Computed values

Calculations on Tl-doped diamond (Fd-3m) with [Tl] = 2.8×10²¹ cm⁻³ (1.56 at.% on C sites) (non-SOC calculation, ordered array of neutral impurities, host at its undoped r2SCAN lattice constants) with LAK on r2SCAN geometries (remark: not checked against measurements; the valence band edge is ill-defined) yield a calculated mean energy of the minority-spin Tl p level in the gap (above the valence band edge) of 1.18 eV, a calculated bottom of the minority-spin Tl p level in the gap (above the valence band edge) of 0.74 eV, a calculated top of the minority-spin Tl p level in the gap (above the valence band edge) of 1.46 eV, a filling of the minority-spin Tl p level in the gap of 75 % and a share on Tl of the minority-spin Tl p level in the gap of 28 %.

With TASK on r2SCAN geometries, we obtain for 3C-SiC (F-43m) with Tl on 6.25% of the C sites (3.0×10²¹ cm⁻³) (periodic array of neutral dopants, at the undoped r2SCAN lattice, no spin-orbit coupling) (remark: not checked against measurements; the valence band edge is ill-defined) a calculated mean energy of the minority-spin Tl p level in the gap (above the valence band edge) of 1.62 eV, a calculated bottom of the minority-spin Tl p level in the gap (above the valence band edge) of 1.07 eV, a calculated top of the minority-spin Tl p level in the gap (above the valence band edge) of 2.13 eV, a filling of the minority-spin Tl p level in the gap of 81 % and a share on Tl of the minority-spin Tl p level in the gap of 32 %.